Calculated properties

(0001) Ba<sub>3</sub>Nb<sub>6</sub>Si<sub>4</sub>O<sub>26</sub> surface [P-62m, hexagonal], outermost layer Ba<sub>3</sub>O<sub>3</sub>, subsurface 6 O, from the bulk band edges by HSE -> ionization energy 4.33 eV
(11-1) Be<sub>2</sub>Ge<sub>2</sub>As<sub>3</sub>P surface [C2, monoclinic], outermost layer BeAs, subsurface GeAs, from the bulk band edges by r²SCAN -> ionization energy 5.18 eV